amorphous InGaZnO4 with one O atom replaced by N, O site originally coordinated by Ga (1.83 Å) and two Zn (1.93 and 1.96 Å)
functional: DD-PBE0
remark: a learned potential made the glass; not checked against measurements, and a related check on crystals missed; a single hole may be bound too weakly; one site in one model; includes a lasting rearrangement of the glass
transition level ε(+/0) measured down from the CBM: 1.91 eV
transition level ε(+/0) measured from the VBM: 1.62 eV